| crystal | space group | system | functional | result |
|---|---|---|---|---|
| Ta2ReAu | P4/nmm | - | DFT (r2SCAN) | V/N 16.9 Å³/atom |
| silver sulfide AgS2 | P21/c, monoclinic | - | hybrid DFT (HSE06) | calculated band gap 1.71 eV |
| gadolinium aluminum vanadium oxide Gd7AlV8O32 | Fmm2, orthorhombic | (110) surface plane | DFT (r2SCAN) | E_surf 1.33 J m-2 |
| Ca4Cd2As2Se3(01-14) slab | P-3m1, trigonal | - | r2SCAN+rVV10 | E_surf 0.69 J m-2 |
| Heusler Fe2TiAl | - | - | the RPA on formation and cohesion (on r2SCAN's orbitals) | atomisation energy per atom within the random phase approximation (RPA) 4.46 eV/atom |
| CsAsO3 | Pbcm, orthorhombic | - | r2SCAN+rVV10 | ΔHf -1.70 eV/atom |
| tantalum tungsten carbide Ta2WC3 | P-6m2, hexagonal | - | DFT (r2SCAN) | ΔHf -0.44 eV/atom |
| Na4Rh2As4H | P4/mnc, tetragonal | - | r2SCAN+rVV10 | bulk modulus K 78 GPa |
| manganese iron silicide MnFe3Si2 | P-3m1, trigonal | - | DFT (r2SCAN) | magnetic moment per atom 0.51 μ_B/atom |
| hafnium titanium nitride HfTi2N3 | I4/mmm, tetragonal | (110) surface plane | DFT (r2SCAN) | E_vac − EF 2.42 eV |
| SrLaTaO4F2 | P-1, triclinic | - | DFT (r2SCAN) | V/N 14.6 Å³/atom |
| lanthanum ruthenium bismuth telluride La16RuBi11Te4 | I4/mmm, tetragonal | (100) surface plane | RPBE | nitrogen adsorption energy calculated with the RPBE functional -1.17 eV |
| TeO2(103) slab | P41212, tetragonal | - | r2SCAN+rVV10 | E_surf 0.50 J m-2 |
| bismuth zirconium oxide Bi2Zr5O13 | P-1, triclinic | - | DFT (r2SCAN) | mass per unit volume 7.16 g/cm³; E_coh per atom 6.57 eV/atom |
| Zr2SiAsSe2(001) slab | P-4m2, tetragonal | - | DFT (r2SCAN) | E_vac − EF 4.67 eV |
| scandium zirconium nitride Sc4Zr15N20 | R-3m, rhombohedral | (0001) surface plane | DFT (r2SCAN) | E_vac − EF 7.31 eV |
| Al2TaMo2N6 | Cmcm | rich: N | DFT (r2SCAN) | surface energy γ of the lowest-energy face in its most stable termination at the nitrogen-rich limit 2.53 J m-2; work function Φ for the most stable facet and termination at the N-rich limit 3.36 eV |
| ThNiGe2 | Cmcm | - | DFT (r2SCAN) | ΔHf -0.76 eV/atom |
| cesium lithium oxide CsLiO | P4/nmm, tetragonal | - | rev-vdW-DF2 | V/N 17.9 Å³/atom |
| LiTlCd2Te4 | Pmn21 | - | hybrid DFT (HSE06) | calculated smallest valence-to-conduction band separation at the same k-point 1.44 eV |
| Cd3S2BrCl | P213, cubic | - | r2SCAN+rVV10 | ΔHf -0.90 eV/atom |
| Ca-Ir-In compound CaIrIn4 | Pmma, orthorhombic | - | DFT (r2SCAN) | bulk modulus K 72 GPa |
| TlCa6La6Ga17O6S36 | P1, triclinic | - | hybrid DFT (HSE06) | magnetic moment per atom 0.00 μ_B/atom |
| tetragonal EuTiO3 | - | - | DFT (r2SCAN) | ΔHf -3.47 eV/atom |